Simulation summary

ZrCo2Al5 (I4/mmm) by r2SCAN meta-GGA → electric field gradient (EFG) Vzz at zirconium nuclei 0.69 ×10²¹ V/m², asymmetry parameter of the electric field gradient at Zr 0.00, absolute value of eQV_zz/h at the zirconium nucleus 2.92 MHz, frequency of the uppermost Zr NQR line 0.876 MHz, electric field gradient (EFG) Vzz at cobalt nuclei -2.84 ×10²¹ V/m², asymmetry parameter of the electric field gradient at Co 0.00
Hf3TiSb2As2 (P3m1) by r2SCAN meta-GGA → average Bader charge of Hf 1.59 e, average Bader charge of Ti 1.37 e, average Bader charge of Sb -1.29 e, average Bader charge of As -1.78 e
La2ZnAs4 (No. 119) by r2SCAN meta-GGA → first-neighbor distance r(Zn–As) 2.50 Å, nearest-neighbour spacing d(As–As) 2.84 Å, first-neighbor distance r(La–As) 3.08 Å
PrPt2B2C (No. 139) by r2SCAN meta-GGA → density of states at the Fermi level 0.35 per eV per atom